DFT-PBEsol gives the Nb monomer at an A step (square microfacet) on Cu(111) (remark: the same calculation in r2SCAN+rVV10 missed its lab check on barriers; the adatom is metastable, as it's lower once it enters or rearranges the surface) a terrace hopping barrier, upper terrace of 0.048 eV, an activation energy for adatom hopping along the foot of the step of 0.295 eV, an activation energy for hopping down over the step edge, starting at the upper edge of 1.063 eV, an Ehrlich–Schwoebel barrier for hopping (step-descent saddle energy minus terrace saddle energy) of 1.016 eV, a descent saddle-point energy for the exchange mechanism, relative to the upper-edge adsorption site of 0.123 eV and an Ehrlich-Schwoebel (ES) barrier, exchange mechanism, as descent saddle minus terrace saddle of 0.075 eV.
RPBE predicts that a single Pt adatom at a B step (with a triangular microfacet) of Hf(0001) (remark: the same calculation in r2SCAN+rVV10 missed its lab check on barriers) has a terrace hopping barrier, upper terrace of 0.329 eV, a descent saddle-point energy for the exchange mechanism, relative to the upper-edge adsorption site of 0.852 eV and an Ehrlich-Schwoebel (ES) barrier, exchange mechanism, as descent saddle minus terrace saddle of 0.470 eV.